DFT results

According to HSEsol, In2S3 in Pnma has a theoretical smallest direct gap of 2.252 eV. In the lab, In2S3 (β, tetragonal, spinel type, I41/amd) shows a smallest direct gap of 2.03 eV.
At the HSE06+D3 level, ordered Ga₀.₇₅Al₀.₂₅Se₀.₅S₀.₅ in P3m1 (under uniaxial strain of +2.4% in the [11̄00] direction, other dimensions fixed) shows a theoretical smallest direct gap of 2.305 eV, a hole mass (harmonic mean over directions) of 0.545 m_e, an energy relative to the unstrained cell of 4.188 meV/atom and a uniaxial stress, positive in tension of 2.429 GPa.
According to DD-r²SCANH+SOC, C₃H₉In in P4₂/n (under 3 GPa) has a theoretical smallest direct gap of 6.069 eV.
At the HSE06+D3(BJ) level, Ti2PtS4Se2 in Cm shows a theoretical smallest direct gap of 0.985 eV.